First-principles data

hydroxylated (101) face of α-cristobalite SiO2 with 4.9 OH nm⁻² present as single silanols, band of the bend of OH bonded to Si (the higher in wavenumber of 2 such; one mode per cell) at the reacting site after the step O-H* + Hf(OiPr)4 → O-Hf(OiPr)3* + iPrOH, 1.6 nm² cell by r2SCAN+rVV10 (remark: not checked against measurements; the product may have lower forms) -> infrared intensity per cell for polarization perpendicular to the surface 17 km/mol
hydroxylated (001) surface of monoclinic HfO2 with 7.6 bridging OH groups per nm², band of the bend of OH bonded to two Hf (the 2nd highest in wavenumber of 3 such; 3 modes per cell) at the reacting site before the step O-H* + MoO2Cl2 → O-MoO2Cl* + HCl, 1.1 nm² cell by DFT (PBEsol) (remark: not checked against measurements) -> infrared intensity per cell for polarization perpendicular to the surface 3.3 km/mol
Si(001)-(2×1):H surface (termination intact outside the sites involved), band of the umbrella of CH3 bonded to Ge (one mode per cell) at the reacting site after the step SiH3CH3(g) → SiH3* + CH3* (at the two atoms of one dimer (bare Ge and bare Ge)), 2.4 nm² cell by r2SCAN+rVV10 (remark: not checked against measurements; the product may have lower forms) -> infrared intensity per cell for polarization perpendicular to the surface 2.3 km/mol
β-Si3N4(0001) surface terminated with 6.0 NH2 and 6.0 NH per nm², band of the symmetric N-H stretch of NH2 bonded to Hf (2 modes per cell) at the reacting site after the step N-Hf(NH2)(NMe2)2* + NH3 → N-Hf(NH2)2(NMe2)* + HNMe2 (earlier: Hf(NMe2)4 binds at N-H and loses NMe2 as HNMe2, then NH3 replaces the grafted group's NMe2 with NH2, releasing HNMe2), 1.5 nm² cell by DFT (PBEsol) (remark: not checked against measurements; another conformer than in r2SCAN+rVV10; the product may have lower forms) -> infrared intensity per cell for polarization perpendicular to the surface 4.1 km/mol
Mo(110) with no preadsorbed species, band of the symmetric Mo-C stretch of CH2 bonded to C and three Mo (mixed with the skeletal bend at Mo bonded to C and 10 Mo; one mode per cell) at the reacting site after the step Et* → CH2=CH2* + H* (earlier: Et is adsorbed alone), 1.1 nm² cell by DFT (PBEsol) (remark: not checked against measurements; the product may have lower forms) -> infrared intensity per cell for polarization perpendicular to the surface 0.0 km/mol
hydroxylated alpha-Al2O3 (0001) carrying 15.3 × 10¹⁴ bridging OH/cm², band of the skeletal bend at C bonded to three C and Ru (mixed with the C-C stretch of CH2 bonded to two C; rock of CH3 bonded to C; the higher in wavenumber of 2 such; one mode per cell) at the reacting site after the step O-H* + Ru(EtCp)2 → O-Ru(EtCp)* + EtCpH, 1.4 nm² cell by r2SCAN+rVV10 (remark: not checked against measurements; the product may have lower forms) -> infrared intensity per cell for polarization perpendicular to the surface 5.4 km/mol
Ru(0001) with no preadsorbed species, band of the symmetric Ru-C stretch of CH2 bonded to three Ru (one mode per cell) at the reacting site after the step Me* → CH2* + H* (earlier: Me is adsorbed alone), 1.0 nm² cell by rev-vdW-DF2 (remark: not checked against measurements; the product may have lower forms) -> infrared intensity per cell for polarization perpendicular to the surface 0.0 km/mol
hydroxylated h-La2O3(0001) slab carrying 10.0 OH groups per nm², band of the bend of OH bonded to Hf and La (mixed with the bend of OH bonded to three La; one mode per cell) at the reacting site after the step O-H* + O-HfCl3* → (O)2HfCl2* + HCl (earlier: HfCl4 binds at O-H and loses Cl as HCl), 1.2 nm² cell by DFT (PBEsol) (remark: not checked against measurements; one of several forms of this termination; the product may have lower forms; rough, from few k-points) -> I_IR per cell (in-plane, x + y) 98 km/mol